First-principles data

[LAK on r2SCAN geometries] amorphous In-Ga oxide (In:Ga = 2:1), O atom (bonded to 2 In and 1 Ga; to 3 In and 1 Ga without the defect; 3.56 Å from the defect) at interstitial H (charge -1; as a hydroxyl; nearest metals Ga at 2.4 Å, In at 2.5 Å, In at 2.6 Å, In at 2.6 Å and In at 2.9 Å) (remark: such values missed their lab check; a learned potential made the glass; it may ionize in a larger cell; metals trap two of the electrons, and in HSE06 such forms are almost never as stable as charge +1): C_Q(¹⁷O) = 3.97 MHz
[r2SCAN] a-In–Ga–Zn–O with cation ratio In:Ga:Zn = 1:4:1, O atom (bonded to 3 Ga at 1.84 to 1.88 Å), defect-free, quenched sample 5 (remark: such values missed their lab check; a learned potential made the glass): C_Q(¹⁷O) = 5.41 MHz, quadrupolar asymmetry = 0.32
[LAK on r2SCAN geometries] amorphous In-Ga oxide (In:Ga = 1:5), O atom (bonded to 1 In and 2 Ga; 3.02 Å from the defect) at an O vacancy holding one H (charge -1; as H on metal; the missing O was bonded to 1 In and 2 Ga; nearest metals Ga at 1.4 Å, Ga at 1.6 Å, In at 2.4 Å, Ga at 2.9 Å and Ga at 3.4 Å) (remark: such values missed their lab check; a learned potential made the glass; metals trap two of the electrons, and in HSE06 such forms are almost never as stable as charge +1): C_Q(¹⁷O) = 3.93 MHz
[HSE06 on r2SCAN geometries] a-GaZnO (Ga:Zn = 2:1), O atom (bonded to 2 Ga and 1 Zn at 1.82 to 1.99 Å) (the higher in coupling of 2 such), defect-free, quenched sample 6 (remark: such values missed their lab check; a learned potential made the glass): C_Q(¹⁷O) = 5.64 MHz
[LAK on r2SCAN geometries] a-InZnO (In:Zn = 5:1), O atom (bonded to 4 In; 3.08 Å from the defect) at an O vacancy holding two H (charge +2; as one H on metal and a hydroxyl; the missing O was bonded to 2 In and 1 Zn; nearest metals Zn at 1.9 Å, In at 2.3 Å, In at 2.5 Å, Zn at 2.7 Å and In at 3.4 Å) (remark: such values missed their lab check; a learned potential made the glass): C_Q(¹⁷O) = 2.19 MHz
[HSE06 on r2SCAN geometries] a-In–Ga–Zn–O with cation ratio In:Ga:Zn = 5:1:3, O atom (bonded to 1 In, 1 Ga and 1 Zn; 3.93 Å from the defect) at interstitial H (charge -1; as H on metal; nearest metals Zn at 1.7 Å, In at 1.9 Å, Zn at 2.6 Å, In at 3.2 Å and In at 3.3 Å) (remark: such values missed their lab check; a learned potential made the glass; usually not the lowest form at this charge; includes a lasting rearrangement of the glass): C_Q(¹⁷O) = 4.63 MHz
[LAK on r2SCAN geometries] amorphous In-Ga oxide (In:Ga = 3:1), O atom (bonded to 2 In and 1 Ga; 2.72 Å from the defect) at interstitial H (charge -1; as a hydroxyl; nearest metals Ga at 2.3 Å, In at 2.6 Å, In at 2.8 Å, Ga at 3.0 Å and In at 3.3 Å) (remark: such values missed their lab check; a learned potential made the glass; the structure isn't a minimum in HSE06; it may ionize in a larger cell; metals trap two of the electrons, and in HSE06 such forms are almost never as stable as charge +1; includes a lasting rearrangement of the glass): C_Q(¹⁷O) = 4.57 MHz
[LAK on r2SCAN geometries] a-In–Ga–Zn–O with cation ratio In:Ga:Zn = 3:1:1, O atom (bonded to 2 In and 2 Zn; 3.37 Å from the defect) at interstitial H (charge +1; as a hydroxyl; nearest metals Ga at 2.4 Å, Zn at 2.4 Å, Zn at 2.7 Å, In at 3.0 Å and In at 3.2 Å) (remark: such values missed their lab check; a learned potential made the glass): C_Q(¹⁷O) = 1.42 MHz